a Si dangling bond backed by two Si and one O near the SiO2/Si0.75Ge0.25(001) interface, with the Si0.75Ge0.25 strained to Si (0.7 Å into the Si0.75Ge0.25 from interface 2, total charge +1, reaction: among the atoms of Si-H + H on an anion, a step that breaks O-H and forms H-H) was studied in DFT (r2SCAN) (remark: one path at one site in one model; a more direct path may be much lower; the H2 is bound to the site; the same calculation in HSE06 missed its lab check), where its transition-state energy relative to an isolated neutral dangling bond, gas-phase H2 and a hole at the valence-band maximum of Si0.75Ge0.25 equals 0.45 eV.